Al2B3N5 (Imm2, no. 44) / rSCAN / calculated VBM–CBM gap: 3.8 eV
ordered Cs1.5Rb0.5AuAs0.5P0.5 (Pm, no. 6), on the lattice of Cs3KAu2AsP / PBEsol0 / calculated VBM–CBM gap: 2.0 eV